Calculated properties

CN2O2Sm2 (space group No. 164) / r2SCAN / formation energy -2.34 eV/atom
Er2Sn2O7 (space group Fd-3m) / r2SCAN / formation energy -2.87 eV/atom